interstitial H in amorphous InGaZnO4 (cooled at 3 K/ps), mean over O sites bonded to 2 In + 2 Zn by r2SCAN meta-GGA (remark: a learned potential made the glass; not checked against measurements) => energy offset from the mean O site, q = +1 -0.05 eV